Calculated properties

When thermal ALD of TaN on N-terminated ε-TaN(10-11) from TaI5, then H2, then NH3 (doses: 10 Pa for 2 s then 100 Pa for 10 s then 100 Pa for 10 s, with 5 s purges) is calculated with a mean-field microkinetic model on optB88-vdW//rev-vdW-DF2 (worse than guessing on published processes) (remark: this model missed its lab check; the model lacks some of a nitride's states, so a lack of growth may be false; no growth of TaN; that may be false, as this functional puts deposition too far uphill), the net GPC (N, 100 °C) is 0.00 atoms/nm², the net GPC (Ta, 100 °C) is 0.00 atoms/nm², the net GPC (N, 300 °C) is 0.052 atoms/nm² and the net GPC (Ta, 300 °C) is 0.031 atoms/nm².